Formula	Space group	Case	Theory	Result
O4TiV	Pnc2	under uniaxial strain of -3% in the [001] direction	LDA	density of states within about 0.4 eV of the Fermi level 0.427 states/eV per atom; spin polarisation near the Fermi level 87.61 %; largest spin moment on one atom 0.910 μB
AlGaMn2Sn2	P4mm	-	MACE-MPA-0 (machine-learned potential)	bulk modulus 66 GPa